DFT results

crystal  space group  case  theory  remark  result  measured
calcium hexafluoroplumbate  Fm-3m  lead-site vanadium, substituted fraction x = 1/4  WC  -  calculated max. energy gap near E<sub>F</sub> 3.273 eV; calculated HOMO-LUMO gap 0.000 eV  -
niobium tetrachloride  C2/m  -  r2SCAN+D3(BJ)  -  formation energy from the elements -1.58 eV per atom  formation enthalpy -694.5 kJ/mol (298 K)
BiGaO<sub>3</sub>  P2<sub>1</sub>/c  gallium-site zinc (ZnGa), substituted fraction x = 1/8  PBEsol+U  -  total spin magnetic moment of the cell 1 Bohr magnetons; highest spin magnetic moment among all atomic sites 0.169 Bohr magnetons  -
Ba2Pt  -  (11-20) film, about 9 Å thick  HSE06  doubtful: this k-mesh is coarse for a metal  vacuum work function 2.31 eV  -
FeCo<sub>2</sub>Ni  P4mm  (1 1 0) slab, 3.5 Å thick  HISS  doubtful: it includes the strain energy of another functional's geometry  γ<sub>surf</sub> 1.57 J/m2  -
Ge<sub>4</sub>C  C2/m  (1 1 0) slab, 7.2 Å thick  AM05  -  electronic density of states near the Fermi level (within about 0.2 eV) 0.189 states/eV per atom  -
SnTeS<sub>4</sub>  Pmn2<sub>1</sub>  2D sheet, thickness of 2 layers  rVV10  doubtful  m<sub>e</sub>* 0.24 m_0  -
CoZnSb  F-43m  antimony-site lead (PbSb), substituted fraction x = 1/8  PBEsol  -  electronic density of states near the Fermi level (within about 0.4 eV) 0.734 states/eV per atom  -
Sc<sub>2</sub>Ni<sub>12</sub>P<sub>7</sub>  P-6  scandium-site hafnium (HfSc) (15-fold site), substituted fraction x = 1/4  MS1  -  electronic density of states near the Fermi level (within about 0.4 eV) 0.492 states/eV per atom  -
ordered Ba<sub>0.25</sub>Sr<sub>0.75</sub>S  P4/mmm  (1 1 0) slab, 15.2 Å thick  PBEsol  -  calculated band gap 2.11 eV  -
V<sub>3</sub>Mo<sub>3</sub>Sb<sub>2</sub>  R32  -  HSE06  -  electronic density of states near the Fermi level (within about 0.4 eV) 0.498 states/eV per atom  -
SrCa2N2  P-3m1  (11-20) surface, 11.8 Å film  PBEsol  -  ionization potential (IP) 2.80 eV  -
V<sub>5</sub>Ni  Cmmm  (0 1 0) slab, 12.0 Å thick  HSE06  -  vacuum work function 4.67 eV  -
Zr<sub>9</sub>Si<sub>15</sub>Ge<sub>2</sub>C<sub>22</sub>  P3  pair in the close arrangement  r2SCAN  doubtful  total spin magnetic moment of the cell 0.000 Bohr magnetons  -
palladium  -  (1 1 1) slab, 8.9 Å thick  r2SCAN  -  γ<sub>surf</sub> 1.56 J/m2  Pd (fcc, Fm-3m): mean surface energy 2.1 J/m²
BaPdIn  C2/m  -  OFR2  doubtful: it includes the strain energy of another functional's geometry  formation energy from the elements -0.64 eV per atom  -
SnGe2Se2Te  Cmc21  -  PBEsol  -  calculated band gap 0.30 eV  -
La<sub>2</sub>InGe  Amm2  neutral indium-on-lanthanum antisite defect (InLa) (next to 3 Ge and 4 In), pure-element reservoirs, 28-atom supercell  PET-OMAD-S (machine-learned potential)  -  defect formation energy 0.83 eV  -
CaNiO<sub>3</sub>  R-3c  -  PBEsol  -  electronic density of states near the Fermi level (within about 0.4 eV) 0.724 states/eV per atom  -
Co<sub>2</sub>NiAl  R3m  (11-20) slab, 3.8 Å thick  r2SCAN  doubtful  vacuum work function 4.33 eV  -
CoPt<sub>2</sub>Ni<sub>3</sub>  P-3m1  (10-10) slab, 9.1 Å thick  r2SCAN  -  γ<sub>surf</sub> 1.94 J/m2  -
In2Al4N3P3  Cm  Se substituting for P (next to 2 Al and 2 In), 16.7% Se  optB86b-vdW  -  electronic density of states near the Fermi level (within about 0.4 eV) 0.144 states/eV per atom  -
NbVSi  Pnma  -  HSEsol  -  calculated band gap 0.00 eV  -
CsK<sub>2</sub>Li<sub>3</sub>Se<sub>3</sub>O<sub>12</sub>  Imm2  -  RS-DDH  -  calculated band gap 8.57 eV  -